First-principles data

monoclinic W₄Ni₂Rh₃Ir₇ (Pm, monoclinic) by r²SCAN -> ρ 18.64 g/cc, energy above the convex hull of competing phases 0 meV/atom, E_coh 7.03 eV atom⁻¹, electronic DOS g(EF) 0.63 per eV per atom